Calculated properties

We ran ωB97X-D3(BJ) on gaseous In(tBu)3⁺ (doublet, cation of: tris(tert-butyl)indium) and found that its zero-point energy is 9.890 eV.
We ran ωB97X-D3(BJ) on gaseous InCl2(NH3)⁻ (singlet, anion of: amminedichloroindium) and found that its zero-point energy is 1.052 eV, its lowest harmonic wavenumber is 78 cm-1 and its highest harmonic wavenumber is 3651 cm-1.
When gaseous WCl⁺ (quintet, cation of: tungsten monochloride) is calculated with ωB97X-D3(BJ), the zero-point energy is 0.030 eV and the harmonic wavenumber is 483 cm-1.
We ran ωB97X-D3(BJ) on gaseous Ru(allyl)2(CO)2 (name: bis(allyl)dicarbonylruthenium) and found that its zero-point energy is 4.413 eV.
When gaseous Zr(CF3)Cl3⁺ (doublet, rearranged, cation of: trichloro(trifluoromethyl)zirconium) is calculated with ωB97X-D3(BJ), the zero-point energy is 0.451 eV, the lowest harmonic wavenumber is 20 cm-1 and the highest harmonic wavenumber is 1446 cm-1.
We ran ωB97X-D3(BJ) on gaseous W(NH2)2 (name: diamidotungsten) (remark: a ground state's spin is unsure) and found that its zero-point energy is 1.362 eV, its lowest harmonic wavenumber is 103 cm-1 and its highest harmonic wavenumber is 3622 cm-1.
We ran ωB97X-D3(BJ) on gaseous Sn(OH)(Me-amd)⁺ (doublet, cation of: (N,N'-dimethylacetamidinato)(hydroxo)tin) and found that its zero-point energy is 3.898 eV.
When gaseous Si(OH)(OEt)3 (name: triethoxy(hydroxy)silane) is calculated with ωB97X-D3(BJ), the zero-point energy is 6.283 eV.
We ran ωB97X-D3(BJ) on gaseous PEt3⁺ (doublet, cation of: triethylphosphine) and found that its zero-point energy is 5.462 eV.
When gaseous c-Si5H10⁺ (doublet, cation of: cyclopentasilane) is calculated with ωB97X-D3(BJ), the zero-point energy is 2.328 eV.
We ran ωB97X-D3(BJ) on gaseous Sr(O2CH)2 (name: bis(formato)strontium) and found that its zero-point energy is 1.255 eV.
We ran ωB97X-D3(BJ) on gaseous SnH2(PMe3) (name: dihydrido(trimethylphosphine)tin) and found that its zero-point energy is 3.462 eV.
We ran ωB97X-D3(BJ) on gaseous WF2Cl4⁻ (doublet, anion of: tetrachlorodifluorotungsten) and found that its zero-point energy is 0.261 eV, its lowest harmonic wavenumber is 85 cm-1 and its highest harmonic wavenumber is 676 cm-1.
When gaseous MnO(OH)2 (name: dihydroxooxomanganese) is calculated with ωB97X-D3(BJ), the zero-point energy is 0.783 eV, the lowest harmonic wavenumber is 136 cm-1 and the highest harmonic wavenumber is 3904 cm-1.
When gaseous WOI2⁻ (doublet, anion of: diiodooxotungsten) is calculated with ωB97X-D3(BJ), the zero-point energy is 0.111 eV.
We ran ωB97X-D3(BJ) on gaseous Hf(NH2)2(NMe2)⁻ (singlet, anion of: diamido(dimethylamido)hafnium) and found that its zero-point energy is 3.448 eV.
When gaseous OH (name: hydroxyl radical) is calculated with ωB97X-D3(BJ), the zero-point energy is 0.232 eV and the harmonic wavenumber is 3744 cm-1.
We ran ωB97X-D3(BJ) on gaseous NiOF⁻ (triplet, anion of: fluorooxonickel) and found that its zero-point energy is 0.112 eV.
When gaseous ScHCl2 (name: dichlorohydridoscandium) is calculated with ωB97X-D3(BJ), the zero-point energy is 0.202 eV.
We ran ωB97X-D3(BJ) on gaseous TaCl4(NEtMe)⁺ (doublet, cation of: tetrachloro(ethylmethylamido)tantalum) (remark: the ion is at best metastable) and found that its zero-point energy is 3.141 eV.
When gaseous GaMe2(SH)⁺ (doublet, cation of: dimethyl(sulfanyl)gallium) is calculated with ωB97X-D3(BJ), the zero-point energy is 2.196 eV.
We ran ωB97X-D3(BJ) on gaseous PS2⁻ (singlet, anion of: phosphorus disulfide) and found that its zero-point energy is 0.097 eV.
When gaseous CHCl=CHCl⁻ (doublet, much stretched, anion of: (Z)-1,2-dichloroethylene) is calculated with ωB97X-D3(BJ), the zero-point energy is 0.803 eV, the lowest harmonic wavenumber is 8 cm-1 and the highest harmonic wavenumber is 3292 cm-1.
We ran ωB97X-D3(BJ) on gaseous WH4⁺ (doublet, cation of: tungsten tetrahydride) and found that its zero-point energy is 0.738 eV, its lowest harmonic wavenumber is 461 cm-1 and its highest harmonic wavenumber is 2163 cm-1.
When gaseous Zn(OH)(dmap) (name: (1-dimethylamino-2-propoxo)(hydroxo)zinc) is calculated with ωB97X-D3(BJ), the zero-point energy is 5.082 eV.
We ran ωB97X-D3(BJ) on gaseous CFClI⁺ (singlet, cation of: chlorofluoroiodomethyl radical) and found that its zero-point energy is 0.254 eV.
We ran ωB97X-D3(BJ) on gaseous Si(O)HMe (name: hydrido(methyl)oxosilicon) and found that its zero-point energy is 1.308 eV, its lowest harmonic wavenumber is 85 cm-1 and its highest harmonic wavenumber is 3174 cm-1.
When gaseous Mo(CO)(PF3)⁻ (doublet, anion of: carbonyl(trifluorophosphine)molybdenum) is calculated with ωB97X-D3(BJ), the zero-point energy is 0.487 eV, the lowest harmonic wavenumber is 38 cm-1 and the highest harmonic wavenumber is 1835 cm-1.
When gaseous YCl3(OH2)⁻ (doublet, anion of: aquatrichloroyttrium) is calculated with ωB97X-D3(BJ), the zero-point energy is 0.758 eV, the lowest harmonic wavenumber is 47 cm-1 and the highest harmonic wavenumber is 3809 cm-1.
We ran ωB97X-D3(BJ) on gaseous PbO2 (name: lead dioxide) and found that its zero-point energy is 0.119 eV.
We ran ωB97X-D3(BJ) on gaseous OsH⁻ (triplet, anion of: osmium monohydride) (remark: a ground state's spin is unsure) and found that its zero-point energy is 0.127 eV and its harmonic wavenumber is 2048 cm-1.
We ran ωB97X-D3(BJ) on gaseous GeCl2(thf) (name: dichloro(tetrahydrofuran)germanium) and found that its zero-point energy is 3.339 eV.